Computed values

DFT (r2SCAN) gives Tm2Zn17 (R-3m, no. 166) an imaginary part of the dielectric constant due to interband transitions at 3 eV of 23 and an imaginary part of the dielectric constant due to interband transitions at 5 eV of 5.3.